Computed values

compound	method	remark	bond dissociation energy at 0 K [eV]
reaction Pd(PF3)(g) → Pd(g) + PF3(g)	r2SCAN-D4//ωB97X-D3(BJ)	not checked against measurements	2.44
gas-phase dissociation ZnCl2(NMe3) → ZnCl2 + NMe3	r2SCAN-D4//ωB97X-D3(BJ)	not checked against measurements	1.09
gas-phase dissociation SrMe2 → SrMe + CH3	r2SCAN-D4//ωB97X-D3(BJ)	not checked against measurements	1.80
the gas-phase dissociation SiMe4 → SiMe3 + CH3	B2GP-PLYP-D3(BJ)//ωB97X-D3(BJ)	not checked against measurements	3.85